Calculated properties

C4H7BrINS2 (Cc), at 12 GPa
functional: DSH
calculated minimum direct band gap: 3.880 eV